* HfTi2N4 (space group Pnma): DFT-HSE06 computed direct gap Eg^dir 0.72 eV
* Hg2ZnS3 (space group No. 44): DFT-HSE06 computed direct gap Eg^dir 1.14 eV